Pr(HCO2)3 in R3m, #160
functional: DFT-r2SCAN
formation energy: -1.54 eV per atom

CsNH2 in P1
functional: DFT-r2SCAN
mean Bader basin volume V_Bader of Cs: 39.9 Å3
mean Bader basin volume V_Bader of N: 22.3 Å3
mean Bader basin volume V_Bader of H: 6.4 Å3

Mg14MnFeO16 (magnesium manganese iron oxide) in P4/mmm, #123
functional: r²SCAN+U shifted to the HSE06 gap
long-wavelength limit of the optical refractive index n_∞: 1.76
ε_∞: 3.09
refractive index at 589 nm: 1.78
long-wavelength birefringence: 0.014
refractive-index anisotropy at 589 nm: 0.017
Abbe's number: 50

Sc3PdGa2AlGe2 in Amm2
functional: DFT-r2SCAN
real part of the relative permittivity at 633 nm: 8.1
ε_2 at 633 nm: 23

intermetallic Ti2Ta3Ru in P63/mmc, #194
functional: DFT-r2SCAN
D(E_F) with spin-orbit interaction: 0.43 per eV per atom
E_coh (SOC): 6.43 eV per atom

intermetallic Hf3Pd2Cu in P4/mmm, #123
functional: DFT-r2SCAN
imaginary part of the dielectric constant due to interband transitions at 3 eV: 4.5
imaginary part of the dielectric constant due to interband transitions at 5 eV: 11

KPbCr2F9 in Pnma
functional: r²SCAN+U
hole effective mass along the b axis: 4.8 m0
hole effective mass along a: 40 m0

intermetallic CaLa3Sn2 in Ibam, #72
functional: DFT-r2SCAN
ħω_p: 1.57 eV
RMS Fermi velocity: 2.86 ×10⁵ m/s
resistivity–mean free path product (ρλ): 61.2 ×10⁻¹⁶ Ω m²
minimum plasma frequency: 1.04 eV
Drude plasma energy (maximum over directions): 1.97 eV
electrical resistivity times electron mean free path (ρ·λ) for transport along the best axis: 41.2 ×10⁻¹⁶ Ω m²

Ba3Ga2NbO9 (barium gallium niobium oxide) in P-3m1, #164
functional: DFT-r2SCAN
bulk modulus B_0: 160 GPa

intermetallic La6CoRh2Pd in R3, #146
functional: DFT-r2SCAN
density of electronic states at ε_F: 0.76 per eV per atom

Sr4SeS3 in C2/m, #12
functional: r²SCAN+rVV10
elastic stiffness C44: 30.9 GPa
elastic stiffness C55: 37.7 GPa
elastic stiffness C66: 47.4 GPa
elastic stiffness C15: -4.7 GPa
elastic stiffness C25: -10.0 GPa
elastic stiffness C35: 14.5 GPa

Sr8As5Te in I-4, #82
functional: r²SCAN+rVV10
formation energy: -1.45 eV per atom